Simulation summary

Formula, Space group, Case, Theory, Remark, Result
BiFeO6Pb2, Fm-3m, -, r²SCAN, -, electronic DOS in a window of about ±0.2 eV centered on the Fermi energy 0.069 states/eV per atom; spin polarization ratio near the Fermi energy 45.07 %
IrTi, P4/mmm, -2.4% strain applied along the [001] axis, vdW-DF-cx, -, electronic DOS in a window of about ±0.2 eV centered on the Fermi energy 0.978 states/eV per atom; Fermi-surface average of vF 4.148 10⁵ m/s; stress along the uniaxial loading direction (positive for tension) -4.960 GPa
Li2BaCd2Ge2, R-3m, +2% uniaxial strain along [1-100], AM05, -, electronic DOS in a window of about ±0.2 eV centered on the Fermi energy 0.251 states/eV per atom
Zr2InGe, P4/mmm, on the lattice of Ti2InGe, r²SCAN, -, electronic DOS in a window of about ±0.2 eV centered on the Fermi energy 0.311 states/eV per atom; Fermi-surface average of vF 6.753 10⁵ m/s
BaCuFeLuO5, P4mm, +1.5% strain applied along the [110] axis, PBEsol+SOC, not the ground state, electronic DOS in a window of about ±0.2 eV centered on the Fermi energy 0.202 states/eV per atom; largest atomic spin magnetic moment 3.633 μ_B; maximum absolute site-resolved orbital moment m_orb 0.025 μ_B
Cr4IrRhSi2, P-4m2, -, GGA-PBEsol, doubtful, electronic DOS in a window of about ±0.2 eV centered on the Fermi energy 0.917 states/eV per atom; spin polarization ratio near the Fermi energy 92.91 %; largest atomic spin magnetic moment 1.764 μ_B
AuNiSn, P-62m, (11-20) plane strained biaxially by -0.8%, WC, -, electronic DOS in a window of about ±0.2 eV centered on the Fermi energy 0.558 states/eV per atom
CuPPtTe2, Cmc21, -, mBEEF, -, electronic DOS in a window of about ±0.2 eV centered on the Fermi energy 0.209 states/eV per atom